First-principles data

formula & symmetry & system & measured & method & remark & formation energy [eV/atom] \\
\hline
tetragonal Sc$_4$RhPd$_3$ & P4/mmm & - & - & mBEEF & doubtful: it includes the strain energy of another functional's geometry & -1.0 \\
trigonal Rb$_2$LiRhBr$_6$ & P-3m1 & - & - & DFT-r2SCAN & - & -1.5 \\
cubic ZnO$_2$ (zinc peroxide) & Pa-3 & - & formation enthalpy -300 kJ/mol & WC & - & -0.9 \\
rhombohedral MgLaPd$_2$ & R-3m & - & - & r2SCAN+rVV10 & doubtful: it includes the strain energy of another functional's geometry & -0.7 \\
monoclinic AlBiSe & P2$_1$/m & nanosheet, 1L & - & rVV10 & - & -0.3 \\
tetragonal HfNbAg & P4/nmm & - & - & MACE-MPA-0 (machine-learned potential) & - & -0.1 \\
tetragonal Fe$_8$S$_4$Te$_3$Se & I4mm & - & - & PET-OMat-S (machine-learned potential) & doubtful: it includes the strain energy of another functional's geometry & -0.3 \\
rhombohedral Ag$_6$Al & R-3 & - & - & DFT-PBEsol & - & -0.1 \\
orthorhombic NbRhAs & Pnma & - & - & PET-MAD-S 1.6 (machine-learned potential) & - & -0.7 \\
tetragonal Hf$_3$Al$_2$ & P4$_2$/mnm & - & - & DFT-r2SCAN & - & -0.4 \\
tetragonal Hf$_2$TiCrN$_4$ & I-4m2 & - & - & DFT-r2SCAN & - & -1.6 \\
monoclinic SnGe$_2$Te$_6$ & C2/c & - & - & DFT-r2SCAN & - & 0.0 \\
tetragonal Ga$_5$PAs$_4$ & I-4m2 & - & - & SevenNet-l3i5 (machine-learned potential) & - & -0.4 \\
orthorhombic BaCaSn & Pnma & - & - & MACE-MPA-0 (machine-learned potential) & - & -0.7 \\
hexagonal BaPd$_2$Ga & P6$_3$/mmc & - & - & MACE-MPA-0 (machine-learned potential) & - & -0.7 \\
orthorhombic Pb$_4$Sn$_2$S$_2$TeSe$_3$ & Amm2 & - & - & MACE-MPA-0 (machine-learned potential) & - & -0.5 \\